Mg-Ga-Sn compound MgGa₂Sn₂ [P4/mbm] / DFT-r2SCAN / mean Bader basin volume (Mg): 8.3 Å³ / mean Bader basin volume (Ga): 22.8 Å³ / mean Bader basin volume (Sn): 29.2 Å³
ZrNb5 [Cmmm] / DFT-r2SCAN / mean Bader basin volume (Zr): 16.1 Å³ / mean Bader basin volume (Nb): 19.3 Å³